crystal, system, theory, remark, "vertical transition energy for radiative hole capture, initial charge state -1 [eV]"
m-hafnium dioxide, "niobium substitutional on hafnium next to a silicon substitutional on hafnium (Nb_{Hf}–Si_{Hf}), total magnetization (μB): 1 for q = 0, 2 for q = -1, metastable minimum for q = -1", HSE06, the host also self-traps holes; such energies were too low in their lab check, 4.11